According to r2SCAN+rVV10, I-covered Rh(100) at a coverage of 7.0 I atoms/nm², starting from the clean surface (simulation cell with a 1.15 nm² cross-section parallel to the surface) (remark: from a provisional projection; its electronic state is in doubt; r2SCAN+rVV10's magnetism here may be an artefact) has a baseline mean ICOHP per surviving Rh–Rh back bond, prior to modification, surface Rh that goes on to bond 2 added I of -1.33 eV and a ⟨ICOHP⟩ of intact Rh–Rh backbonds, after modification, surface Rh with 2 added I of -1.22 eV.